Calculated properties

1. O1-NiO$_{2}$ (P$\bar{3}$m1, No. 164): r²SCAN+U+rVV10 formation energy -0.67 eV per atom